According to HSE06, monoclinic Te8Se (C2) has a computed lowest direct bandgap of 0.76 eV.
According to HSE06, orthorhombic MgCaK2P2 (Ibam) has a computed lowest direct bandgap of 2.59 eV.